Computed values

monoclinic hafnium(IV) oxide (P21/c), Ba atom occupying a Hf lattice site paired with a F atom occupying an O lattice site, O site with Hf coordination number 3 and average bond distance 2.08 Å, supercell moment 0 μB for charge +1, 1 μB for charge 0 by DD-r2SCAN (remark: one charge is never the lowest (negative U)) => generalised configuration coordinate offset ΔQ between the +1 and 0 charge states 4.60 amu^½ Å, largest atom displacement on changing charge state, +1/0 0.44 Å